Calculations on CoAl2 (space group Fm-3m, no. 225) with optB88-vdW yield an electronic density of states near the Fermi level (within about 0.2 eV) of 0.634 states/eV per atom, a ⟨vF⟩ of 5.639 10⁵ m/s, a shear modulus (VRH average) of 50.06 GPa, an aggregate Young's modulus Y (VRH) of 131.4 GPa, a second-order elastic constant C11 of 189.3 GPa and a second-order elastic constant C12 of 80.39 GPa.
Calculations on Au7Sn (space group Fm-3m, no. 225) (same cell size and shape as Pt7Sn) with r²SCAN yield an electronic density of states near the Fermi level (within about 0.2 eV) of 0.278 states/eV per atom.
Calculations on PbGe3 (space group P-4m2) with r²SCAN yield an electronic density of states near the Fermi level (within about 0.2 eV) of 0.080 states/eV per atom.
With HSE, we obtain for MgAuZn2 (space group I4/mmm) (on the lattice of MgPdZn2) an electronic density of states near the Fermi level (within about 0.2 eV) of 0.271 states/eV per atom and a ⟨vF⟩ of 10.86 10⁵ m/s.
Calculations on Pd2CuIn (space group P4/mmm) with r²SCAN-L yield an electronic density of states near the Fermi level (within about 0.2 eV) of 0.222 states/eV per atom and a ⟨vF⟩ of 6.375 10⁵ m/s.
With HISS, we obtain for FePt2Cd (space group P4/mmm, no. 123) an electronic density of states near the Fermi level (within about 0.2 eV) of 0.171 states/eV per atom, a spin polarization near the Fermi level of -3.52 % and a maximum local spin moment of 3.598 μ_B.
With OFR2, we obtain for CoAuIn (space group Imma) an electronic density of states near the Fermi level (within about 0.2 eV) of 0.841 states/eV per atom.
Calculations on L12 ScRh3 with AM05 yield an electronic density of states near the Fermi level (within about 0.2 eV) of 0.992 states/eV per atom and a ⟨vF⟩ of 3.826 10⁵ m/s.
Calculations on CsCl-type CoGa with HSE yield an electronic density of states near the Fermi level (within about 0.2 eV) of 0.270 states/eV per atom and a ⟨vF⟩ of 3.712 10⁵ m/s.
With TPSS, we obtain for Hf4IrAu (space group P4/mmm, no. 123) (under uniaxial strain of +3% in the [001] direction) an electronic density of states near the Fermi level (within about 0.2 eV) of 0.517 states/eV per atom.
With optB86b-vdW, we obtain for V3C (space group Cmcm, no. 63) an electronic density of states near the Fermi level (within about 0.2 eV) of 0.541 states/eV per atom.
Calculations on MgRhZn (space group Amm2) with HSE yield an electronic density of states near the Fermi level (within about 0.2 eV) of 0.212 states/eV per atom, a shear modulus (VRH average) of 59.05 GPa, an aggregate Young's modulus Y (VRH) of 151.4 GPa, a Hill-averaged Poisson ratio of 0.282, a polycrystalline longitudinal sound velocity of 5.181 km/s and an isotropic aggregate VS of 2.855 km/s.